r2SCAN run on a-In-Zn-O (cation ratio In:Zn = 1:1), Zn atom (bonded to 4 O; 2.66 Å from the defect) at an O vacancy holding one H (charge +1; as H on metal; the missing O was bonded to 3 In; nearest metals In at 1.9 Å, In at 2.3 Å, In at 2.6 Å, Zn at 3.3 Å and Zn at 3.3 Å) (remark: such values missed their lab check; a learned potential made the glass; includes a lasting rearrangement of the glass) finished: quadrupole coupling C_Q of ⁶⁷Zn = 21.8 MHz, field-gradient asymmetry η = 0.69
RPBE on r²SCAN geometries run on Mo3Si [Pm-3n], Zn migration by the interstitial mechanism (remark: not checked against measurements) finished: migration barrier (in all three dimensions) = 1.08 eV, solution energy at the highest saddle (against bulk Zn) = 6.84 eV
DD-PBE0 run on amorphous indium aluminum oxide (In:Al = 2:1 in atomic ratio) with interstitial hydrogen, mean over sites (remark: a learned potential made the glass; not checked against measurements; some of its traps are shallow in r2SCAN, and may ionise in a larger cell) finished: transition level below conduction band (+1/-1) = -0.12 eV, transition level below conduction band (+1/-1, after any downhill hop at each charge) = -0.12 eV
HSE06 ΔSCF on r²SCAN+rVV10 geometries run on F-terminated m-HfO2(-111) (18.3 F nm⁻²), I atom (bonded to Hf; one of 3 alike) of intact adsorbed HfI4, coverage 0.76 per nm² (remark: its lab check passed, but had no case like this; the surface is metastable, as it has a lower form; at best metastable, as a reacted form is lower; a bond of the surface opens) finished: core-level I 3d5/2 binding energy (from the vacuum level of the adsorbate-free surface, calibrated to one measured line) = 625.20 eV
TASK run on Si on C's site near the interface of nitrided SiO2 on the polar faces of 4H-SiC, 0.4 Å into the 4H-SiC from interface 2, the C face, (000-1), of 4H-SiC against nitrided SiO2, at a site bonded to 1 O + 3 Si (remark: one site in one model; one charge is only metastable; the same calculation in HSE06 missed its lab check) finished: transition level above valence band of 4H-SiC (+1/0) = -0.03 eV
G0W0@ωB97X-D3(BJ)//ωB97X-D3(BJ) run on gaseous Co(SiH3)(CO), name: carbonyl(silyl)cobalt (remark: not checked against measurements) finished: binding energy of occupied level 1 (counted from the highest, with levels of like energy grouped) = 8.7 eV, binding energy of occupied level 2 (counted from the highest, with levels of like energy grouped) = 8.9 eV, binding energy of occupied level 3 (counted from the highest, with levels of like energy grouped) = 9.0 eV, binding energy of occupied level 4 (counted from the highest, with levels of like energy grouped) = 10.4 eV, binding energy of occupied level 5 (counted from the highest, with levels of like energy grouped) = 10.7 eV, binding energy of occupied level 6 (counted from the highest, with levels of like energy grouped) = 10.7 eV
r2SCAN run on amorphous In-Ga-Zn-O (In:Ga:Zn = 1:2:1), Ga atom (bonded to 5 O and 1 H; to 4 O without the defect; 1.81 Å from the defect) at interstitial H (charge -1; as H on metal; nearest metals Zn at 1.6 Å, Ga at 1.8 Å, Ga at 2.6 Å, Ga at 3.2 Å and In at 3.2 Å) (remark: not checked against measurements; a learned potential made the glass; usually not the lowest form at this charge; includes a lasting rearrangement of the glass; without the cell's charged background, about 0.2 eV higher per unit of positive charge; with the core hole its sign may differ) finished: initial-state Ga 1s binding-energy shift (relative to its element's mean in the defect-free film) = -0.17 eV, initial-state Ga 1s binding-energy shift (relative to the same atom without the defect) = -0.28 eV
HSE06 ΔSCF on r²SCAN geometries run on a-In-Zn-O (cation ratio In:Zn = 2:1), In atom (with a share of the trapped electrons; neighbours O at 2.14, 2.15, 2.18 and 2.39 Å; nearest metal In at 2.98 Å; 2.41 Å from the defect) at interstitial H (charge -1; as a hydroxyl; nearest metals In at 2.4 Å, In at 2.5 Å, Zn at 2.6 Å, In at 2.7 Å and In at 2.8 Å) (remark: not checked against measurements; a learned potential made the glass; it may ionize in a larger cell; metals trap two of the electrons, and in HSE06 such forms are almost never as stable as charge +1; includes a lasting rearrangement of the glass; without the cell's charged background, about 0.2 eV higher per unit of positive charge) finished: core-level In 3d binding-energy shift (relative to its element's mean in the defect-free film) = -0.31 eV